How well do first-principles methods describe Ruddlesden-Popper Sr3Mn2O7?

Néel temperature: calculated: r²SCAN linear response, Monte Carlo 124 K | lab: 160 K (n=2 Ruddlesden-Popper, neutron powder diffraction)